Computed values

formula, symmetry, method, net magnetic moment μ [μB/atom]
tetragonal MgBeSi, P4/nmm, r2SCAN meta-GGA, 0.00
rhombohedral La3Ni7B2, R-3m, r2SCAN meta-GGA, 0.00
monoclinic U2Mo3Ge4, P2_1/c, r2SCAN meta-GGA, 0.49
orthorhombic GdNiAl2, Cmcm, r2SCAN meta-GGA, 1.84